First-principles data

Task: estimate the r2SCAN+rVV10//rev-vdW-DF2 result for the reaction Rh(EtCp)* → Rh* + (EtCp)* on Rh(100) (remark: the same calculation in rev-vdW-DF2 missed its lab check; DFT didn't follow the whole path).
Answer: activation barrier from the adsorbed reactant 0.95 eV

Q: What does PBE0-D3(BJ)//ωB97X-D3(BJ) give for gaseous NiF(iPr-amd) (name: (N,N'-diisopropylacetamidinato)fluoronickel) (remark: not checked against measurements)?
A: The vertical ionization energy is 7.70 eV, the adiabatic electron affinity is 1.04 eV and the anion vertical detachment energy is 1.36 eV.